amorphous InGaZnO4 of low density (5.53 g/cm³), O atom (bonded to 3 In and 1 Zn; 3.14 Å from the defect) at an O vacancy holding two H (charge +2; as one H on metal and a hydroxyl; the missing O was bonded to 1 In and 2 Ga; nearest metals Ga at 1.7 Å, In at 2.2 Å, Ga at 2.5 Å, Zn at 3.0 Å and Ga at 3.5 Å) / HSE06 on r2SCAN geometries (remark: such values missed their lab check; a learned potential made the glass) / ¹⁷O quadrupolar coupling constant C_Q: 1.80 MHz